Relaxed structures from a DFT study of Pd at the coincidence interface of Mo(110) with bcc Ta(110)

They can include metastable forms and reference structures, such as a clean host or a free molecule. Learned potentials proposed many of the starting structures, and made any amorphous part.

A periodic cell (Mo54PdTa32), relaxed in r2SCAN with the first 17 atoms held:
87
Lattice="8.1857 0 0 -2.7286 7.7175 0 -0.6268 1.2572 22.9193" pbc="T T T"
Ta 3.364 1.287 19.558
Ta 6.138 2.074 19.581
Ta 0.764 3.126 19.567
Ta 3.575 4.18 19.581
Ta -1.836 4.964 19.558
Ta 0.819 6.128 19.581
Ta 3.491 6.987 19.611
Ta -2.021 7.843 19.581
Mo 5.173 5.881 21.932
Mo 1.683 8.348 21.932
Mo 3.439 3.192 22.01
Mo 6.141 3.328 22.01
Mo -0.281 5.822 22.01
Mo 2.494 5.797 21.977
Mo -1.053 8.415 22.01
Mo 4.36 8.436 21.977
Mo 0.693 3.268 22.154
Mo 0.411 0.716 1.311
Mo 3.178 0.686 1.299
Mo 5.883 0.713 1.312
Mo -0.541 3.318 1.3
Mo 2.23 3.285 1.31
Mo 4.947 3.294 1.321
Mo 1.328 5.848 1.313
Mo -1.418 5.87 1.315
Mo 4.05 5.86 1.289
Mo 1.316 1.999 3.522
Mo 4.044 2.002 3.522
Mo 6.774 1.997 3.524
Mo 0.408 4.574 3.522
Mo 3.134 4.574 3.531
Mo 5.856 4.574 3.528
Mo -0.506 7.143 3.518
Mo 2.229 7.142 3.527
Mo 4.953 7.143 3.532
Mo 0.401 0.713 5.75
Mo 3.135 0.705 5.773
Mo 5.854 0.711 5.754
Mo -0.516 3.29 5.769
Mo 2.216 3.282 5.751
Mo 4.95 3.281 5.752
Mo -1.416 5.857 5.758
Mo 1.31 5.857 5.755
Mo 4.037 5.855 5.758
Mo 3.108 4.546 7.949
Mo 4.961 7.156 7.948
Mo 1.304 1.995 7.987
Mo 4.027 1.993 7.976
Mo 6.76 1.992 7.984
Mo 0.393 4.574 7.984
Mo 5.831 4.585 8.01
Mo -0.511 7.14 7.972
Mo 2.24 7.121 8.011
Mo 0.394 0.669 10.188
Mo 3.117 0.702 10.184
Mo 5.835 0.73 10.177
Mo -0.518 3.276 10.177
Mo 2.209 3.304 10.196
Mo 4.951 3.252 10.195
Mo -1.407 5.841 10.184
Mo 1.25 5.864 10.194
Pd 4.013 5.849 10.256
Ta 6.85 1.933 12.449
Mo 5.728 4.479 12.416
Ta 1.373 1.979 12.526
Ta 4.074 2.096 12.461
Ta 0.211 4.534 12.523
Ta 2.942 4.644 12.54
Ta 4.986 7.032 12.527
Ta 2.172 7.231 12.523
Ta -0.526 7.125 12.583
Ta -1.838 5.194 14.919
Ta 3.419 1.085 14.972
Ta 6.098 2.195 15.025
Ta 0.763 3.169 15.037
Ta 3.63 3.978 15.045
Ta 0.917 5.976 14.969
Ta 3.551 6.949 15.011
Ta -2.049 8.055 14.989
Ta 7.553 1.201 17.291
Ta 2.102 2.158 17.291
Ta 4.875 3.12 17.264
Ta -0.568 4.095 17.269
Ta 2.173 5.056 17.296
Ta 4.9 6.027 17.267
Ta -0.587 6.98 17.277
Ta 2.122 7.932 17.277

A periodic cell (Mo54PdTa32), relaxed in r2SCAN with the first 17 atoms held:
87
Lattice="8.1857 0 0 -2.7286 7.7175 0 -0.6268 1.2572 22.9193" pbc="T T T"
Ta 3.364 1.287 19.558
Ta 6.138 2.074 19.581
Ta 0.764 3.126 19.567
Ta 3.575 4.18 19.581
Ta -1.836 4.964 19.558
Ta 0.819 6.128 19.581
Ta 3.491 6.987 19.611
Ta -2.021 7.843 19.581
Mo 5.173 5.881 21.932
Mo 1.683 8.348 21.932
Mo 3.439 3.192 22.01
Mo 6.141 3.328 22.01
Mo -0.281 5.822 22.01
Mo 2.494 5.797 21.977
Mo -1.053 8.415 22.01
Mo 4.36 8.436 21.977
Mo 0.693 3.268 22.154
Mo 0.417 0.711 1.312
Mo 3.181 0.683 1.296
Mo 5.888 0.707 1.31
Mo -0.532 3.312 1.304
Mo 2.236 3.282 1.311
Mo 4.953 3.288 1.322
Mo 1.334 5.844 1.312
Mo -1.413 5.865 1.315
Mo 4.058 5.855 1.287
Mo 1.328 1.99 3.523
Mo 4.058 1.992 3.521
Mo 6.785 1.989 3.525
Mo 0.417 4.564 3.524
Mo 3.142 4.565 3.529
Mo 5.866 4.567 3.529
Mo -0.492 7.133 3.517
Mo 2.239 7.133 3.526
Mo 4.963 7.137 3.53
Mo 5.872 0.693 5.75
Mo 1.328 5.847 5.749
Mo 0.417 0.697 5.756
Mo 3.14 0.701 5.773
Mo -0.496 3.27 5.759
Mo 2.238 3.27 5.754
Mo 4.961 3.272 5.751
Mo -1.403 5.847 5.757
Mo 4.06 5.84 5.769
Mo 6.767 1.959 7.948
Mo 0.425 4.573 7.945
Mo 1.299 1.998 8.011
Mo 4.054 1.971 7.976
Mo 3.142 4.547 7.985
Mo 5.896 4.537 8.01
Mo -0.492 7.125 7.971
Mo 2.236 7.123 7.986
Mo 4.97 7.125 7.984
Mo 0.442 0.646 10.19
Mo 3.14 0.684 10.182
Mo 5.897 0.696 10.195
Mo 2.262 3.253 10.176
Mo 4.933 3.266 10.195
Mo -1.416 5.847 10.181
Mo 1.287 5.82 10.189
Mo 4.048 5.831 10.177
Pd -0.489 3.247 10.26
Mo 5.828 4.406 12.416
Ta 6.915 1.831 12.533
Ta 1.426 1.966 12.527
Ta 4.136 2.053 12.459
Ta 0.299 4.549 12.541
Ta 3.056 4.616 12.452
Ta 5.002 6.941 12.508
Ta 2.2 7.186 12.518
Ta -0.497 7.103 12.581
Ta -1.848 5.21 14.916
Ta 3.397 1.106 14.973
Ta 6.064 2.241 15.04
Ta 0.731 3.166 15.027
Ta 3.591 4.013 15.028
Ta 0.915 5.992 14.989
Ta 3.545 6.995 15.018
Ta -2.061 8.061 14.966
Ta 7.551 1.207 17.288
Ta 2.095 2.168 17.291
Ta 4.859 3.133 17.263
Ta -0.573 4.107 17.267
Ta 2.169 5.061 17.299
Ta 4.89 6.035 17.267
Ta -0.597 6.991 17.276
Ta 2.112 7.943 17.277

A periodic cell (Mo54PdTa32), relaxed in r2SCAN with the first 17 atoms held:
87
Lattice="8.1857 0 0 -2.7286 7.7175 0 -0.6268 1.2572 22.9193" pbc="T T T"
Ta 3.364 1.287 19.558
Ta 6.138 2.074 19.581
Ta 0.764 3.126 19.567
Ta 3.575 4.18 19.581
Ta -1.836 4.964 19.558
Ta 0.819 6.128 19.581
Ta 3.491 6.987 19.611
Ta -2.021 7.843 19.581
Mo 5.173 5.881 21.932
Mo 1.683 8.348 21.932
Mo 3.439 3.192 22.01
Mo 6.141 3.328 22.01
Mo -0.281 5.822 22.01
Mo 2.494 5.797 21.977
Mo -1.053 8.415 22.01
Mo 4.36 8.436 21.977
Mo 0.693 3.268 22.154
Mo 0.417 0.718 1.31
Mo 3.182 0.691 1.301
Mo 5.887 0.718 1.311
Mo -0.535 3.32 1.303
Mo 2.234 3.29 1.312
Mo 4.95 3.3 1.318
Mo -1.413 5.875 1.316
Mo 1.334 5.853 1.313
Mo 4.056 5.865 1.291
Mo 1.323 2.006 3.522
Mo 4.054 2.007 3.524
Mo 6.782 2.003 3.526
Mo 0.416 4.581 3.527
Mo 3.142 4.578 3.533
Mo 5.866 4.58 3.527
Mo -0.498 7.149 3.522
Mo 2.236 7.148 3.529
Mo 4.959 7.152 3.532
Mo 0.415 0.716 5.773
Mo 3.14 0.72 5.761
Mo 5.868 0.722 5.752
Mo -0.501 3.291 5.752
Mo 2.233 3.291 5.757
Mo 4.956 3.296 5.77
Mo -1.409 5.868 5.758
Mo 1.324 5.864 5.76
Mo 4.052 5.865 5.754
Mo 1.318 2.01 7.984
Mo 4.041 2 7.983
Mo 6.775 2.006 7.996
Mo 0.4 4.567 7.954
Mo 3.116 4.593 8.009
Mo 5.869 4.586 7.987
Mo -0.469 7.134 7.997
Mo 2.242 7.161 7.957
Mo 4.959 7.151 7.986
Mo 0.431 0.696 10.182
Mo 3.129 0.747 10.173
Mo 5.857 0.698 10.193
Mo -0.485 3.307 10.188
Mo 2.223 3.273 10.186
Mo 4.952 3.309 10.198
Mo -1.444 5.862 10.168
Mo 4.054 5.867 10.18
Pd 1.292 5.883 10.34
Ta 6.879 1.939 12.46
Ta 1.394 1.988 12.533
Ta 4.092 2.12 12.462
Ta 0.212 4.526 12.547
Mo 5.75 4.472 12.452
Ta 3 4.685 12.468
Ta 4.985 7.028 12.488
Ta -0.499 7.127 12.559
Ta 2.208 7.295 12.585
Ta -1.848 5.194 14.938
Ta 3.414 1.087 14.977
Ta 6.073 2.202 15.02
Ta 0.74 3.155 15.048
Ta 3.593 3.974 15.015
Ta 0.916 5.974 14.967
Ta 3.566 6.933 15.025
Ta -2.037 8.045 14.958
Ta 7.554 1.197 17.283
Ta 2.098 2.155 17.294
Ta 4.862 3.119 17.264
Ta -0.575 4.094 17.272
Ta 2.17 5.051 17.288
Ta 4.894 6.022 17.269
Ta -0.589 6.979 17.274
Ta 2.115 7.931 17.283

A periodic cell (Mo54PdTa32), relaxed in r2SCAN with the first 17 atoms held:
87
Lattice="8.1857 0 0 -2.7286 7.7175 0 -0.6268 1.2572 22.9193" pbc="T T T"
Ta 3.364 1.287 19.558
Ta 6.138 2.074 19.581
Ta 0.764 3.126 19.567
Ta 3.575 4.18 19.581
Ta -1.836 4.964 19.558
Ta 0.819 6.128 19.581
Ta 3.491 6.987 19.611
Ta -2.021 7.843 19.581
Mo 5.173 5.881 21.932
Mo 1.683 8.348 21.932
Mo 3.439 3.192 22.01
Mo 6.141 3.328 22.01
Mo -0.281 5.822 22.01
Mo 2.494 5.797 21.977
Mo -1.053 8.415 22.01
Mo 4.36 8.436 21.977
Mo 0.693 3.268 22.154
Mo 0.417 0.715 1.313
Mo 3.183 0.688 1.301
Mo 5.889 0.712 1.313
Mo -0.533 3.317 1.305
Mo 2.237 3.287 1.311
Mo 4.956 3.293 1.318
Mo 1.333 5.85 1.311
Mo -1.411 5.871 1.317
Mo 4.057 5.859 1.289
Mo 1.329 1.997 3.525
Mo 4.056 2.002 3.524
Mo 6.784 1.998 3.527
Mo 0.422 4.574 3.525
Mo 3.146 4.572 3.531
Mo 5.867 4.575 3.528
Mo -0.492 7.142 3.522
Mo 2.242 7.141 3.526
Mo 4.966 7.145 3.535
Mo 0.417 0.712 5.761
Mo 3.151 0.708 5.762
Mo 5.873 0.711 5.756
Mo -0.494 3.287 5.755
Mo 2.24 3.287 5.752
Mo 4.97 3.28 5.77
Mo -1.397 5.856 5.759
Mo 1.325 5.86 5.771
Mo 4.057 5.854 5.751
Mo 1.335 2.01 7.956
Mo 4.055 1.986 7.982
Mo 6.807 1.979 8.007
Mo 0.417 4.567 7.984
Mo 3.146 4.563 7.997
Mo 5.881 4.573 7.986
Mo 2.242 7.138 7.986
Mo 4.959 7.128 7.957
Mo -0.514 7.163 7.998
Mo 3.179 0.708 10.173
Mo 5.862 0.698 10.185
Mo -0.49 3.291 10.179
Mo 2.219 3.263 10.194
Mo 4.982 3.281 10.197
Mo -1.39 5.82 10.17
Mo 1.298 5.863 10.185
Mo 4.064 5.87 10.188
Pd 0.451 0.694 10.333
Mo 5.812 4.423 12.449
Ta 6.932 1.899 12.46
Ta 4.151 2.074 12.462
Ta 0.292 4.544 12.503
Ta 3.048 4.641 12.466
Ta 4.991 6.938 12.534
Ta 2.2 7.205 12.529
Ta 1.471 2.017 12.588
Ta -0.506 7.126 12.562
Ta -1.85 5.194 14.936
Ta 3.401 1.096 14.978
Ta 6.072 2.194 15.01
Ta 0.714 3.168 15.041
Ta 3.604 3.983 15.024
Ta 0.899 5.992 14.96
Ta 3.538 6.963 15.032
Ta -2.064 8.054 14.966
Ta 7.548 1.202 17.282
Ta 2.096 2.16 17.295
Ta 4.863 3.121 17.264
Ta -0.577 4.098 17.269
Ta 2.166 5.057 17.289
Ta 4.893 6.025 17.271
Ta -0.597 6.985 17.273
Ta 2.11 7.935 17.281

A periodic cell (Mo54PdTa32), relaxed in r2SCAN with the first 17 atoms held:
87
Lattice="8.1857 0 0 -2.7286 7.7175 0 -0.6268 1.2572 22.9193" pbc="T T T"
Ta 3.364 1.287 19.558
Ta 6.138 2.074 19.581
Ta 0.764 3.126 19.567
Ta 3.575 4.18 19.581
Ta -1.836 4.964 19.558
Ta 0.819 6.128 19.581
Ta 3.491 6.987 19.611
Ta -2.021 7.843 19.581
Mo 5.173 5.881 21.932
Mo 1.683 8.348 21.932
Mo 3.439 3.192 22.01
Mo 6.141 3.328 22.01
Mo -0.281 5.822 22.01
Mo 2.494 5.797 21.977
Mo -1.053 8.415 22.01
Mo 4.36 8.436 21.977
Mo 0.693 3.268 22.154
Mo 0.417 0.717 1.313
Mo 3.183 0.691 1.3
Mo 5.889 0.715 1.311
Mo -0.533 3.32 1.304
Mo 2.234 3.289 1.31
Mo 4.953 3.296 1.319
Mo -1.412 5.873 1.315
Mo 1.334 5.85 1.314
Mo 4.056 5.862 1.291
Mo 1.328 2.001 3.521
Mo 4.054 2.004 3.525
Mo 6.781 2.001 3.526
Mo 0.418 4.577 3.526
Mo 3.145 4.575 3.531
Mo 5.867 4.578 3.529
Mo -0.496 7.144 3.522
Mo 2.238 7.146 3.525
Mo 4.963 7.148 3.534
Mo 0.413 0.718 5.758
Mo 3.149 0.72 5.752
Mo 5.878 0.71 5.772
Mo -0.493 3.288 5.755
Mo 2.228 3.294 5.773
Mo 4.962 3.287 5.751
Mo -1.403 5.862 5.764
Mo 1.327 5.861 5.757
Mo 4.051 5.863 5.753
Mo -0.484 7.16 7.949
Mo 1.321 1.999 7.984
Mo 4.048 1.995 7.984
Mo 6.779 2.003 7.988
Mo 0.388 4.59 8.009
Mo 3.145 4.57 7.988
Mo 5.859 4.558 7.952
Mo 2.234 7.142 7.985
Mo 4.986 7.128 8.01
Mo 0.426 0.727 10.173
Mo 3.138 0.707 10.188
Mo 5.885 0.712 10.19
Mo -0.475 3.254 10.184
Mo 2.225 3.299 10.191
Mo 4.985 3.321 10.213
Mo 1.332 5.87 10.176
Mo 4.013 5.867 10.182
Pd -1.399 5.866 10.287
Ta 6.896 1.931 12.488
Ta 1.41 2.009 12.528
Ta 4.113 2.088 12.472
Mo 5.766 4.424 12.488
Ta 0.269 4.578 12.476
Ta 3.038 4.658 12.493
Ta 5.022 7.012 12.461
Ta 2.217 7.232 12.521
Ta -0.469 7.174 12.613
Ta -1.857 5.181 14.938
Ta 3.408 1.098 14.994
Ta 6.069 2.188 15.044
Ta 0.708 3.171 15.015
Ta 3.588 3.974 15.047
Ta 0.905 5.994 14.958
Ta 3.565 6.936 14.998
Ta -2.043 8.052 14.957
Ta 7.556 1.192 17.286
Ta 2.09 2.166 17.294
Ta 4.859 3.118 17.274
Ta -0.579 4.092 17.265
Ta 2.16 5.059 17.292
Ta 4.89 6.022 17.264
Ta -0.592 6.985 17.275
Ta 2.121 7.928 17.28

A periodic cell (Mo54PdTa32), relaxed in r2SCAN with the first 17 atoms held:
87
Lattice="8.1857 0 0 -2.7286 7.7175 0 -0.6268 1.2572 22.9193" pbc="T T T"
Ta 3.364 1.287 19.558
Ta 6.138 2.074 19.581
Ta 0.764 3.126 19.567
Ta 3.575 4.18 19.581
Ta -1.836 4.964 19.558
Ta 0.819 6.128 19.581
Ta 3.491 6.987 19.611
Ta -2.021 7.843 19.581
Mo 5.173 5.881 21.932
Mo 1.683 8.348 21.932
Mo 3.439 3.192 22.01
Mo 6.141 3.328 22.01
Mo -0.281 5.822 22.01
Mo 2.494 5.797 21.977
Mo -1.053 8.415 22.01
Mo 4.36 8.436 21.977
Mo 0.693 3.268 22.154
Mo 0.418 0.72 1.313
Mo 3.183 0.69 1.299
Mo 5.89 0.717 1.308
Mo -0.532 3.321 1.303
Mo 2.235 3.288 1.311
Mo 4.952 3.298 1.317
Mo -1.412 5.875 1.312
Mo 1.336 5.851 1.31
Mo 4.057 5.864 1.29
Mo 1.329 2.004 3.525
Mo 4.06 2.007 3.518
Mo 6.783 2.003 3.521
Mo 0.416 4.582 3.52
Mo 3.149 4.583 3.519
Mo 5.874 4.575 3.539
Mo -0.492 7.146 3.515
Mo 4.963 7.145 3.52
Mo 2.235 7.153 3.538
Mo 0.402 0.7 5.713
Mo 2.251 3.313 5.712
Mo 3.13 0.73 5.79
Mo 5.877 0.716 5.753
Mo -0.475 3.28 5.788
Mo 4.962 3.29 5.753
Mo -1.401 5.867 5.757
Mo 1.331 5.861 5.753
Mo 4.057 5.865 5.759
Pd 1.324 2.013 7.977
Mo 4.09 2.004 7.974
Mo 6.745 1.997 7.979
Mo 0.41 4.616 7.982
Mo 3.137 4.56 7.981
Mo 5.879 4.58 7.989
Mo -0.481 7.12 7.962
Mo 2.236 7.15 7.984
Mo 4.979 7.165 7.978
Mo 0.429 0.678 10.215
Mo 3.126 0.735 10.158
Mo 5.883 0.71 10.192
Mo -0.453 3.262 10.155
Mo 2.247 3.306 10.228
Mo 4.97 3.296 10.204
Mo -1.405 5.862 10.187
Mo 1.306 5.867 10.19
Mo 4.043 5.869 10.193
Mo 5.816 4.462 12.423
Ta 6.91 1.931 12.473
Ta 1.426 1.992 12.538
Ta 4.126 2.097 12.468
Ta 0.295 4.554 12.495
Ta 3.052 4.67 12.521
Ta 4.989 7.011 12.518
Ta 2.193 7.234 12.522
Ta -0.505 7.131 12.569
Ta -1.851 5.189 14.93
Ta 3.405 1.087 14.976
Ta 6.069 2.182 15.029
Ta 0.712 3.167 15.028
Ta 0.907 5.982 14.964
Ta 3.547 6.938 15.021
Ta -2.056 8.053 14.97
Ta 3.594 3.969 15.054
Ta 7.548 1.196 17.288
Ta 2.092 2.157 17.292
Ta 4.863 3.114 17.269
Ta -0.578 4.093 17.267
Ta 2.162 5.054 17.297
Ta 4.89 6.021 17.269
Ta -0.597 6.979 17.273
Ta 2.111 7.928 17.281

A periodic cell (Mo54PdTa32), relaxed in r2SCAN with the first 17 atoms held:
87
Lattice="8.1857 0 0 -2.7286 7.7175 0 -0.6268 1.2572 22.9193" pbc="T T T"
Ta 3.364 1.287 19.558
Ta 6.138 2.074 19.581
Ta 0.764 3.126 19.567
Ta 3.575 4.18 19.581
Ta -1.836 4.964 19.558
Ta 0.819 6.128 19.581
Ta 3.491 6.987 19.611
Ta -2.021 7.843 19.581
Mo 5.173 5.881 21.932
Mo 1.683 8.348 21.932
Mo 3.439 3.192 22.01
Mo 6.141 3.328 22.01
Mo -0.281 5.822 22.01
Mo 2.494 5.797 21.977
Mo -1.053 8.415 22.01
Mo 4.36 8.436 21.977
Mo 0.693 3.268 22.154
Mo 0.417 0.716 1.312
Mo 3.183 0.69 1.301
Mo 5.889 0.716 1.311
Mo -0.532 3.319 1.301
Mo 2.236 3.288 1.311
Mo 4.953 3.296 1.319
Mo 1.335 5.85 1.313
Mo -1.412 5.872 1.314
Mo 4.057 5.862 1.287
Mo 1.326 2.002 3.521
Mo 4.056 2.003 3.524
Mo 6.783 1.999 3.526
Mo 0.418 4.577 3.525
Mo 3.145 4.574 3.531
Mo 5.867 4.577 3.525
Mo -0.493 7.146 3.521
Mo 2.24 7.144 3.525
Mo 4.965 7.146 3.533
Mo 0.417 0.713 5.757
Mo 3.144 0.711 5.76
Mo 5.874 0.713 5.759
Mo -0.494 3.288 5.758
Mo 2.234 3.288 5.761
Mo 4.963 3.284 5.76
Mo -1.403 5.858 5.766
Mo 1.327 5.86 5.756
Mo 4.053 5.861 5.757
Mo 1.32 2.004 7.995
Mo 4.049 1.991 7.976
Mo 6.788 1.994 7.986
Mo 0.414 4.572 7.989
Mo 3.138 4.575 7.988
Mo 5.873 4.572 7.982
Mo -0.489 7.15 7.966
Mo 2.241 7.14 7.996
Mo 4.965 7.143 7.989
Mo 4.946 3.26 10.143
Mo 0.43 0.694 10.204
Mo 3.148 0.719 10.204
Mo 5.887 0.71 10.209
Mo -0.499 3.281 10.207
Mo 2.227 3.296 10.209
Mo 4.05 5.85 10.208
Mo -1.402 5.857 10.176
Mo 1.303 5.863 10.207
Pd 5.811 4.48 12.415
Ta 6.928 1.935 12.515
Ta 1.436 1.997 12.536
Ta 4.162 2.152 12.469
Ta 0.297 4.555 12.53
Ta 3.04 4.69 12.519
Ta 4.993 7.025 12.517
Ta 2.197 7.248 12.532
Ta -0.498 7.133 12.566
Ta 3.406 1.099 14.945
Ta -1.866 5.175 14.944
Ta 6.077 2.179 15.046
Ta 0.72 3.155 15.04
Ta 0.88 5.982 14.966
Ta 3.54 6.95 15.026
Ta -2.048 8.026 14.966
Ta 3.571 3.985 15.051
Ta 7.553 1.196 17.289
Ta 2.094 2.157 17.29
Ta 4.867 3.13 17.261
Ta -0.579 4.1 17.27
Ta 2.16 5.056 17.296
Ta 4.894 6.025 17.269
Ta -0.597 6.979 17.272
Ta 2.11 7.935 17.275

A slab (Mo54PdTa32), relaxed in r2SCAN with the first 17 atoms held:
87
Lattice="8.1857 0 0 -2.7286 7.7175 0 0 0 35.09" pbc="T T F"
Ta 0.708 0.125 13.314
Ta 3.364 1.287 13.292
Ta 6.138 2.074 13.314
Ta 0.764 3.126 13.301
Ta 3.575 4.18 13.314
Ta 6.35 4.964 13.292
Ta 0.819 6.128 13.314
Ta 3.491 6.987 13.344
Mo 4.412 0.63 15.666
Mo 1.676 0.697 15.743
Mo 7.089 0.718 15.71
Mo 3.439 3.192 15.743
Mo 6.141 3.328 15.743
Mo -0.281 5.822 15.743
Mo 2.494 5.797 15.71
Mo 5.173 5.881 15.666
Mo 0.693 3.268 15.888
Pd 6.221 5.047 4.619
Ta 4.849 0.23 6.499
Ta 7.597 1.191 6.504
Ta 2.166 2.127 6.503
Ta 4.902 3.165 6.452
Ta -0.533 4.039 6.503
Ta 2.134 5.036 6.506
Ta 4.792 6.057 6.502
Ta -0.63 6.921 6.451
Ta 0.761 0.206 8.701
Ta 3.492 1.19 8.703
Ta 6.226 2.149 8.702
Ta 0.796 3.097 8.745
Ta 3.51 4.093 8.703
Ta 6.235 5.039 8.711
Ta 0.771 6.011 8.703
Ta 3.472 6.993 8.734
Ta 4.842 0.239 11.01
Ta 7.582 1.179 11.011
Ta 2.129 2.155 11.028
Ta 4.875 3.127 11.012
Ta -0.581 4.072 11.022
Ta 2.137 5.059 11.019
Ta 4.872 6.006 11.008
Ta -0.604 6.962 11.01
Mo 3.429 7.12 17.941
Mo 2.557 1.948 17.951
Mo -0.21 1.975 17.964
Mo 5.262 1.973 17.96
Mo 1.61 4.548 17.96
Mo -1.162 4.577 17.954
Mo 4.326 4.554 17.968
Mo -2.039 7.132 17.963
Mo 0.708 7.108 17.964
Mo 1.608 0.688 20.173
Mo 4.342 0.686 20.177
Mo 7.066 0.691 20.183
Mo 0.7 3.262 20.172
Mo 3.429 3.264 20.173
Mo 6.156 3.26 20.176
Mo -0.208 5.836 20.174
Mo 2.518 5.835 20.183
Mo 5.241 5.838 20.179
Mo -0.212 1.973 22.412
Mo 2.519 1.974 22.409
Mo 5.245 1.976 22.41
Mo -1.121 4.549 22.41
Mo 1.61 4.55 22.412
Mo 4.339 4.548 22.41
Mo -2.029 7.119 22.41
Mo 0.698 7.122 22.41
Mo 3.427 7.121 22.41
Mo 1.61 0.689 24.651
Mo 4.338 0.688 24.652
Mo 7.067 0.691 24.652
Mo 0.699 3.262 24.653
Mo 3.427 3.261 24.651
Mo 6.156 3.262 24.651
Mo -0.212 5.834 24.652
Mo 2.517 5.832 24.652
Mo 5.245 5.835 24.653
Mo -0.21 1.975 26.769
Mo 2.521 1.973 26.772
Mo 5.246 1.975 26.773
Mo -1.124 4.55 26.772
Mo 1.608 4.547 26.769
Mo 4.337 4.547 26.773
Mo -2.03 7.12 26.774
Mo 0.698 7.12 26.773
Mo 3.427 7.12 26.773

A slab (Mo54PdTa32), relaxed in r2SCAN with the first 17 atoms held:
87
Lattice="8.1857 0 0 -2.7286 7.7175 0 0 0 35.09" pbc="T T F"
Ta 0.708 0.125 13.314
Ta 3.364 1.287 13.292
Ta 6.138 2.074 13.314
Ta 0.764 3.126 13.301
Ta 3.575 4.18 13.314
Ta 6.35 4.964 13.292
Ta 0.819 6.128 13.314
Ta 3.491 6.987 13.344
Mo 4.412 0.63 15.666
Mo 1.676 0.697 15.743
Mo 7.089 0.718 15.71
Mo 3.439 3.192 15.743
Mo 6.141 3.328 15.743
Mo -0.281 5.822 15.743
Mo 2.494 5.797 15.71
Mo 5.173 5.881 15.666
Mo 0.693 3.268 15.888
Ta 4.87 0.216 6.508
Ta 7.595 1.196 6.508
Ta 2.14 2.146 6.512
Ta 4.862 3.118 6.508
Ta -0.602 4.088 6.508
Ta 2.13 5.037 6.511
Ta 4.852 6.017 6.506
Ta -0.597 6.977 6.507
Ta 0.761 0.217 8.708
Ta 3.49 1.193 8.711
Ta 6.221 2.144 8.707
Ta 0.769 3.117 8.717
Ta 3.501 4.091 8.711
Ta 6.233 5.042 8.707
Ta 0.776 6.019 8.709
Ta 3.498 6.976 8.706
Ta 4.849 0.234 11.011
Ta 7.58 1.182 11.013
Ta 2.122 2.161 11.03
Ta 4.866 3.119 11.015
Ta -0.585 4.075 11.019
Ta 2.135 5.06 11.021
Ta 4.873 6.005 11.007
Ta -0.598 6.973 11.014
Mo 3.429 7.12 17.942
Mo 2.557 1.947 17.951
Mo -0.211 1.976 17.964
Mo 5.262 1.973 17.96
Mo 1.609 4.548 17.96
Mo -1.162 4.577 17.955
Mo 4.325 4.554 17.97
Mo -2.039 7.132 17.964
Mo 0.708 7.108 17.963
Mo 1.607 0.686 20.171
Mo 4.341 0.686 20.179
Mo 7.066 0.689 20.184
Mo 0.699 3.261 20.174
Mo 3.429 3.264 20.171
Mo 6.154 3.261 20.177
Mo -0.21 5.836 20.174
Mo 2.519 5.835 20.184
Mo 5.241 5.837 20.18
Mo -0.218 1.976 22.408
Mo 2.518 1.974 22.415
Mo 5.249 1.972 22.406
Mo -1.125 4.55 22.415
Mo 4.337 4.548 22.41
Mo 1.604 4.552 22.407
Mo -2.03 7.117 22.41
Mo 0.702 7.119 22.405
Mo 3.429 7.118 22.415
Mo 1.618 0.703 24.616
Mo 4.346 0.681 24.645
Mo 3.416 3.245 24.616
Mo 0.688 3.268 24.646
Mo 7.071 0.689 24.659
Mo 6.149 3.262 24.658
Mo -0.215 5.838 24.658
Mo 2.518 5.827 24.658
Mo 5.245 5.834 24.672
Mo 2.519 1.972 26.742
Mo -0.214 1.988 26.771
Mo 5.247 1.961 26.774
Mo 1.595 4.543 26.771
Mo 4.291 4.485 26.793
Mo -1.147 4.565 26.826
Mo 0.709 7.122 26.774
Mo 3.448 7.103 26.827
Mo -1.988 7.182 26.794
Pd 5.242 5.834 28.742
